Formula & Space group & Theory & Volume [Å3/atom] \\
\hline
trigonal MgCuGaSn$_3$As$_6$ & P3m1 & r2SCAN+rVV10 & 22.7 \\
orthorhombic ZrIrSi & Pnma & PBEsol & 15.8 \\
orthorhombic Yb$_2$NiCdSn$_2$ & Pmc2$_1$ & r²SCAN & 22.8 \\
monoclinic Y$_4$Bi$_2$S$_9$ & C2/m & HSE06+D3 & 24.4 \\
monoclinic Hf$_3$Ti$_9$Sn$_6$C$_8$ & Pm & r²SCAN & 14.8 \\
CrB-type HfAl & Cmcm & r²SCAN & 18.8 \\
rhombohedral Bi$_8$Mo$_7$Se$_{12}$S$_{14}$ & R3 & r2SCAN+rVV10 & 24.6 \\
tetragonal TlTi$_8$Sn$_7$F$_{48}$ & P4/mmm & r²SCAN & 19.4 \\
tetragonal K$_2$Ba$_2$MgHf$_2$O$_5$F$_6$ & P4/nmm & r2SCAN+rVV10 & 14.5 \\
hexagonal Hf$_5$Be$_2$C$_4$ & P6$_3$/mmc & r²SCAN & 12.6 \\
RbK2AuO & I212121 & r²SCAN & 30.1 \\
orthorhombic NbGa$_2$ & Cmmm & r²SCAN & 16.1 \\
monoclinic InP$_2$O$_2$N$_3$ & P2$_1$/c & r²SCAN & 10.9 \\
tetragonal ThMn$_7$Pt$_{24}$ & P4/mmm & r²SCAN & 15.6 \\
trigonal CaHg$_3$Cd$_3$O$_6$(OH)Cl & P$\bar{3}$m1 & HSE06+D3 & 16.0 \\
orthorhombic CuHg$_2$Te$_2$I & Cmc2$_1$ & r2SCAN+rVV10 & 32.4 \\